Crystal	Space group	Case	Method	Remark	Result
AgInGa4Te8 (001) surface	C2, #5	Te termination above Ga, Te and Te, from the bulk band edges	r2SCAN+rVV10	-	electron affinity (EA) 4.47 eV
orthorhombic Sb2S3	-	Sb monovacancy (V_Sb), 4c site (0.03, 0.25, 0.17), most favorable growth conditions for this defect	r2SCAN+rVV10 with HSE06 band edges	further charges may be stable	defect formation energy of the +3 charge state for EF at the valence band edge -0.11 eV; defect formation energy of the +2 charge state for EF at the valence band edge 0.14 eV; defect formation energy of the +1 charge state for EF at the valence band edge 0.20 eV; defect formation energy of the 0 charge state for EF at the valence band edge 1.49 eV; defect formation energy of the -1 charge state for EF at the valence band edge 1.94 eV; defect formation energy of the -2 charge state for EF at the valence band edge 3.10 eV
Ca4GeN4	P21/c	Ca vacancy, site 4e at 0.35 0.66 0.23	r2SCAN with HSE06 band edges	-	FWHM at room temperature of the luminescence from electron capture by a centre of charge -1 0.51 eV
CsCN7 (111) surface	P212121, #19	a half-occupied layer of N termination above a half-occupied layer of N, CN (out of CN2), CsN (out of CsN2) and 2 N, from the bulk band edges	r2SCAN	-	IP 6.23 eV